First-principles data

rev-vdW-DF2 predicts that BaY2O2 (I4/mmm) has an electronic density of states near the Fermi level (within about 0.2 eV) of 0.636 states/eV per atom.
r2SCAN+SOC gives a (110)-oriented SrSb2 surface (#11) (12.7 Å film) an electronic density of states near the Fermi level (within about 0.2 eV) of 0.441 states/eV per atom.
HSE06 gives a (001) film of MgScNi (about 8 Å thick (on the ordered crystal's own axes), with Zn for the outermost Mg) an electronic density of states near the Fermi level (within about 0.2 eV) of 0.661 states/eV per atom.
r²SCAN predicts that the (11-20) surface of SrPdSb (P-6m2) (6.8 Å film) has an electronic density of states near the Fermi level (within about 0.2 eV) of 0.840 states/eV per atom.
PBEsol predicts that a (100)-oriented Ag8Ge surface (#139) (8.6 Å film) has an electronic density of states near the Fermi level (within about 0.2 eV) of 0.276 states/eV per atom.
PBEsol predicts that a (100)-oriented ZrMn2P2 surface (#139) (3.8 Å film) has an electronic density of states near the Fermi level (within about 0.2 eV) of 0.850 states/eV per atom, a spin polarization near EF of 25.70 % and a maximum local spin moment of 0.612 Bohr magnetons.
HSE03 gives a (11-20)-oriented Ni2CuAl5 surface (#160) (6.9 Å film) an electronic density of states near the Fermi level (within about 0.2 eV) of 0.410 states/eV per atom.
HSE06 predicts that a (10-10)-oriented BaRh2In surface (#194) (8.0 Å film) has an electronic density of states near the Fermi level (within about 0.2 eV) of 0.501 states/eV per atom.
HSEsol predicts that a (100)-oriented MnCo3 surface (#139) (8.6 Å film) has an electronic density of states near the Fermi level (within about 0.2 eV) of 0.236 states/eV per atom, a spin polarization near EF of 4.24 % and a maximum local spin moment of 4.096 Bohr magnetons.
HSE06 gives FeCoSb4 (P2/m) an electronic density of states near the Fermi level (within about 0.2 eV) of 0.111 states/eV per atom, a spin polarization near EF of 29.80 % and a maximum local spin moment of 1.321 Bohr magnetons.
LDA gives a (010)-oriented V3WRu2 surface (#65) (12.7 Å film) an electronic density of states near the Fermi level (within about 0.2 eV) of 0.884 states/eV per atom.
TASK predicts that a (100)-oriented dicobalt nitride surface (#58) (10.6 Å film) (remark: doubtful: the average over energy may be far from the value at the Fermi level itself, and can even change the other way) has an electronic density of states near the Fermi level (within about 0.2 eV) of 0.881 states/eV per atom.
PBEsol gives a (100) thin film of BaPdGe3 (about 9 Å thick, with Pt for the outermost Pd) (remark: doubtful) an electronic density of states near the Fermi level (within about 0.2 eV) of 0.424 states/eV per atom.
r2SCAN+SOC gives a (111)-oriented Sc6In2N surface (#225) (15.4 Å film) an electronic density of states near the Fermi level (within about 0.2 eV) of 1.024 states/eV per atom.
HSE06 gives a (010)-oriented CoCu2Al surface (#12) (4.0 Å film) (remark: doubtful) an electronic density of states near the Fermi level (within about 0.2 eV) of 0.331 states/eV per atom.
LDA gives Zr2Ru3PdSi3 (Amm2) an electronic density of states near the Fermi level (within about 0.2 eV) of 0.684 states/eV per atom.
r²SCAN gives Sc2RuSn (P4/mmm) (remark: doubtful) an electronic density of states near the Fermi level (within about 0.2 eV) of 0.298 states/eV per atom.
optB88-vdW predicts that the (010) surface of Ti2CrCN2 (Immm) (8.3 Å film) has an electronic density of states near the Fermi level (within about 0.2 eV) of 0.368 states/eV per atom, a spin polarization near EF of 27.25 % and a maximum local spin moment of 2.545 Bohr magnetons.
PBEsol predicts that a (11-20)-oriented EuPdP surface (#194) (8.2 Å film) has an electronic density of states near the Fermi level (within about 0.2 eV) of 1.881 states/eV per atom, a spin polarization near EF of 71.90 % and a maximum local spin moment of 6.660 Bohr magnetons.
optB88-vdW gives a (0001)-oriented Y2Pd6B surface (#166) (18.5 Å film) an electronic density of states near the Fermi level (within about 0.2 eV) of 0.470 states/eV per atom.
PBEsol gives a (010)-oriented Mo3CoNi2Si3 surface (#44) (8.1 Å film) an electronic density of states near the Fermi level (within about 0.2 eV) of 0.672 states/eV per atom.
N12 gives the (010) surface of orthorhombic MnNiGe (Pnma) (7.3 Å film) (remark: doubtful) an electronic density of states near the Fermi level (within about 0.2 eV) of 0.851 states/eV per atom.
HSE06 gives a (001)-oriented AuAl surface (#129) (21.0 Å film) an electronic density of states near the Fermi level (within about 0.2 eV) of 0.220 states/eV per atom.
PBEsol gives a (001)-oriented TiAl12 surface (#204) (11.4 Å film) an electronic density of states near the Fermi level (within about 0.2 eV) of 0.512 states/eV per atom.
r²SCAN gives a (010) thin film of SrAg2In5 (about 12 Å thick (on the ordered crystal's own axes), with Tl for the outermost In) (remark: doubtful) an electronic density of states near the Fermi level (within about 0.2 eV) of 0.453 states/eV per atom.
optB88-vdW predicts that a (110)-oriented Ir4Rh surface (#87) (12.8 Å film) has an electronic density of states near the Fermi level (within about 0.2 eV) of 1.195 states/eV per atom.
LDA predicts that a (001) film of Zr3Se4 (about 12 Å thick, with S for the outermost Se) has an electronic density of states near the Fermi level (within about 0.2 eV) of 0.408 states/eV per atom.
vdW-DF3-opt2 predicts that a (111)-oriented Ti3In surface (#221) (11.9 Å film) has an electronic density of states near the Fermi level (within about 0.2 eV) of 1.611 states/eV per atom.
SG4 predicts that a (11-20)-oriented Ag3Al surface (#166) (5.8 Å film) (remark: doubtful) has an electronic density of states near the Fermi level (within about 0.2 eV) of 0.395 states/eV per atom.
PBEsol gives a (100)-oriented BaUTe4 surface (#12) (18.4 Å film) an electronic density of states near the Fermi level (within about 0.2 eV) of 1.226 states/eV per atom, a spin polarization near EF of 90.86 % and a maximum local spin moment of 2.167 Bohr magnetons.
PBEsol predicts that Pd2In (#12) has an electronic density of states near the Fermi level (within about 0.2 eV) of 0.291 states/eV per atom, a G_VRH of 54.45 GPa, an E_Hill of 146.5 GPa, a Voigt-Reuss-Hill Poisson ratio ν_VRH of 0.345, a longitudinal sound velocity vl (polycrystalline) of 4.524 km s⁻¹ and a vt (polycrystal) of 2.201 km s⁻¹.
r²SCAN gives a (100) thin film of Sc2Pt5Zn (about 8 Å thick (on the ordered crystal's own axes), with Rh for the outermost Pt) an electronic density of states near the Fermi level (within about 0.2 eV) of 0.469 states/eV per atom.